formula & case & functional & sum of C atomic spin populations [electrons] & sum of Si atomic spin populations [electrons] \\
\hline
4H-SiC & Si–vacancy defect pair (SiC–VC), kk configuration on the C sublattice in 4H, -1 charge state, total spin 1/2, near-C1 symmetry & HSE06 & 0.28 & 0.72 \\